Computed values

Zn4S3Se (Amm2) was studied in rev-vdW-DF2, where its formation energy equals -0.49 eV/atom. ordered GaSbTe2.5Se0.5 (P1) was studied in r²SCAN, where its formation energy equals -0.25 eV/atom. Within PET-OMat-S (machine-learned potential), Au1 Ni6 Pt1 (P4/mmm) is found to have a formation energy of 0.00 eV/atom. Within MS0, Cu2B2SSe3 (Pc) (remark: doubtful: it includes the strain energy of another functional's geometry) is found to have a formation energy of -0.18 eV/atom. Within SevenNet-0 (machine-learned potential), Al6 Ir1 Y1 (P4/mmm) is found to have a formation energy of -0.51 eV/atom. Ag1 Cu2 In2 Ni1 Zr2 (P-4m2) was studied in r²SCAN+rVV10, where its formation energy equals -0.30 eV/atom. Within r²SCAN, Cu1 Ir3 Ni2 (P3m1) is found to have a formation energy of 0.10 eV/atom. Bi1 Br6 In1 Li2 (R-3) was studied in MACE-MPA-0 (machine-learned potential), where its formation energy equals -1.21 eV/atom. Cu3 Sb1 Te4 (C2/m) was studied in HSE06 (remark: doubtful: it includes the strain energy of another functional's geometry), where its formation energy equals -0.05 eV/atom. Within PBEsol, Ga2 Mg1 Se3 Te1 (P1) (P1 ordering, 42% unlike pairs) is found to have a formation energy of -0.67 eV/atom. Within SG4, Hg2 S4 Si1 (I-42m) is found to have a formation energy of -0.36 eV/atom. Within optPBE-vdW, Al4 Co5 Ni1 Ti1 W1 (Pmmm) (remark: doubtful: it includes the strain energy of another functional's geometry) is found to have a formation energy of -0.41 eV/atom. Within LDA, PbN3Cl (P21/m) (remark: doubtful: it includes the strain energy of another functional's geometry) is found to have a formation energy of -0.30 eV/atom. Ag4 Hf1 Sc3 (P4/mmm) was studied in optPBE-vdW, where its formation energy equals -0.19 eV/atom. Within rSCAN, Al1 Ni1 W1 (Cmmm) (remark: doubtful: it includes the strain energy of another functional's geometry) is found to have a formation energy of -0.15 eV/atom. Co1 Rh1 Si2 Sr2 (P-4m2) was studied in TM (remark: doubtful: it includes the strain energy of another functional's geometry), where its formation energy equals -0.61 eV/atom.